| Formula | System | Theory | Remark | Result |
|---|---|---|---|---|
| amorphous SiO₂ with a methylated surface, used as a model of SiOCH, having 2.8 Si-CH₃ and 1.4 OH per square nanometer | tris(acetylacetonato)ruthenium adsorbed on a full inhibitor layer of (dimethylamino)trimethylsilane (bound by SiMe3(NMe2) + H* → SiC3H9* + C2H7N; 0.7 per nm²), 1.45 nm² supercell, gas pressure 10 Pa | transition-state theory on HSE06-D3(BJ)//r2SCAN+rVV10 | not checked against measurements; crowded by its periodic images; one patch of a glass that a learned potential made; the slab may have a lower form; with estimated vibrations | log₁₀ of the equilibrium fractional surface coverage of the undissociated molecule at 250 °C, reactions excluded -4.3 |
| the aqueous cleavage of the Si-H bond of Si(OSiH3)2(SiH3)-H (a cluster model of silicon's native oxide) by water | 3 further explicit waters, in pure water, associative path | PBE0-D3(BJ)/SMD//B3LYP-D4 | this method missed its lab check | Gibbs free energy of association of the separated reactants into the reactant complex at 25 °C 27.1 kJ/mol; relative Gibbs free energy of TS1 (Si-O bond forming and 2 H transfers, 25 °C, separated reactants set to zero) 81.3 kJ/mol; ΔG(separated reactants → intermediate adduct) at 25 °C 70.0 kJ/mol; free energy of the second transition state (Si–H bond breaking with 2 hydrogen transfers) with respect to the isolated reactants at 25 °C 86.7 kJ/mol; free energy of the product complex with respect to the isolated reactants at 25 °C -71.8 kJ/mol |